Computed values

Within r²SCAN+rVV10, RbNaCdSe₂ [I4̄m2, No. 119] is found to have a calculated density of 4.41 g/cc, a decomposition energy (negative if stable) of 14 meV/atom and a cohesive energy per atom of 2.85 eV/atom.